Crystal & Symmetry & Case & Theory & Adsorption energy of CO by HSE06+D4 [eV] \\
\hline
ThOSe & P4/nmm & (001) surface & the study of adsorption in HSE06+D4 (starting from r2SCAN's structures) & -0.68 \\